compound, symmetry, system, functional, remark, result
AlZr, Cmcm, "complex formed by C at an interstitial site and an Al monovacancy, in a hole beside the vacant site", LAK + defect scattering theory, not checked against measurements, residual resistivity in the dilute limit (averaged over directions) 35.1 μΩ cm per at.%
amorphous In-Zn-O with In:Zn = 1:2, -, "Zn atom (bonded to 5 O; 3.90 Å from the defect) at an O vacancy holding one H (charge -1; as H on metal; the missing O was bonded to 4 Zn; nearest metals Zn at 1.7 Å, Zn at 1.7 Å, Zn at 1.9 Å, Zn at 2.3 Å and Zn at 3.2 Å)", r2SCAN, "such values missed their lab check; a learned potential made the glass; it may ionize in a larger cell; metals trap two of the electrons, and in HSE06 such forms are almost never as stable as charge +1", quadrupole coupling C_Q of ⁶⁷Zn 13.5 MHz; field-gradient asymmetry η 0.48
Al(CH3)3 on Al/Rh-terminated RhAl(110) in the presence of preadsorbed PF3 (3.0 × 10¹⁴ cm⁻²), -, 1.01 nm² of surface per periodic cell, rev-vdW-DF2, this method missed its lab check on clean surfaces; a bond is so stretched that an adsorbate may be little more than its pieces; an adsorbed state may be short-lived, adsorption energy (negative if bound) -1.24 eV; change in adsorption energy from the clean surface (positive if weaker) 0.23 eV
amorphous In-Ga-Zn oxide (In:Ga:Zn = 3:1:1), -, "In atom (bonded to 6 O; 2.72 Å from the defect) at interstitial H (charge +1; as a hydroxyl; nearest metals In at 2.5 Å, Ga at 2.6 Å, In at 2.7 Å, In at 2.7 Å and In at 2.7 Å)", LAK on r²SCAN geometries, "such values missed their lab check, which had only other elements; a learned potential made the glass", quadrupole coupling C_Q of ¹¹⁵In 171 MHz
aminated monoclinic HfO2(001) with 3.8 bridging NH2 and 3.8 bridging OH per nm², -, "gain peak (mostly the scissor of NH2 bonded to two Hf) in the infrared difference spectrum (after less before, reacting groups only, field normal to the surface, 20 cm-1 line width) of the step N-H* + HfCl4 → N-HfCl3* + HCl, cell covering 1.1 square nanometres", r²SCAN+rVV10, such values missed their lab check in r2SCAN+rVV10; the product may have lower forms, harmonic wavenumber 1579 cm-1
non-crystalline La2Si2O7, -, "reaction La-O + NH3 → La-NH2 + H-O of one molecule with one La-O bond, attack at La in 8-fold O coordination, breaking a typical 2.64 Å bond to O, which has 1 Si and 3 La nearest neighbors and bond angles of 94°, 98° and 113° with that bond", PBE0-D3(BJ) on r²SCAN+rVV10 geometries, "barely checked against measurements; a learned potential made the glass; other bonds change too; probably about 0.2 eV too low, to judge by coupled cluster on molecules; the search is unsure in glasses with a metal; the attacked bond doesn't fully break; a higher saddle may lie on the way", transition-state energy (relative to the free gas and the empty glass) 1.63 eV; activation barrier (from the molecule's lowest state beside the bond) 1.54 eV
a-Si3N4 with 4.3 F/nm² and 4.3 NH/nm², -, "C atom (bonded to 3 H and Ga; one of 3 alike) of intact adsorbed GaMe3, adsorbed at a surface density of 0.86 × 10¹⁴ per cm²", HSE06 ΔSCF on r²SCAN+rVV10 geometries, "not checked against measurements; one small patch, and a learned potential made the glass; the surface is metastable, as it has a lower form", core-level C 1s binding-energy shift (relative to C bonded to 3 H and Ga in gaseous GaMe3) -1.65 eV
W, Pm-3n, dissolved Mo, r2SCAN, this method missed its lab check on differences between solutes, "equilibrium activation energy of diffusion by vacancies, from its most stable site 6.69 eV"
product complex of the gas-phase protonolysis Sb(N(CH3)2)3 + HCOOH → Sb(N(CH3)2)2(HCOO) + HN(CH3)2, -, singlet state, PBE0-D3(BJ)//ωB97X-D3(BJ), not checked against measurements, enthalpy at 298 K relative to the separated reactants -78.6 kJ/mol
near-interface Ge dangling bond with two Si and one Ge back-bonds at SiO2 on strain-relaxed Si0.5Ge0.5(001), -, "0.5 Å into the Si0.5Ge0.5 from interface 2, total charge 0, reaction: Ge-H + HF → Ge-F + H2", HISS + transition-state theory with a kT/h prefactor, one path at one site in one model; not checked against measurements, log10 of the zero-point-corrected forward rate per second (at 125 °C) -7.0; log10 of the zero-point-corrected forward rate per second (at 400 °C) 1.4
isolated Sb adatom at a close-packed step edge of V(110), -, -, transition-state theory on RPBE with PBEsol's prefactor, the same calculation in r2SCAN+rVV10 missed its lab check on barriers, rate per path of hopping along the step's foot (25 °C) 1.4e+06 s⁻¹; rate per path of hopping along the step's foot (100 °C) 2.5e+07 s⁻¹; rate per path of hopping along the step's foot (250 °C) 6.6e+08 s⁻¹; rate per path of hopping along the step's foot (400 °C) 4e+09 s⁻¹
W–O bond cleavage in WO2(OH)-OWO2OH (a cluster model of WO3) by OH⁻ in aqueous solution, -, "reactants plus 4 explicit H2O, etchant conc. 1 M, hydrolysis route", PBE0-D3(BJ)/SMD//B3LYP-D4, "this method missed its lab check; the metal has fewer neighbors than in many solids, so may react far more easily than its film; the metal may hold too few waters; ωB97M-V's barriers on metals are below measured ones; forms with a further bridge, which can be much lower, were left out", "Gibbs energy barrier at 25 °C (largest rise from the reactants or any minimum reached first) 48.5 kJ/mol; log10 of the Eyring rate per bond in s⁻¹ (25 °C, 1 mol/L of etchant) 4.3"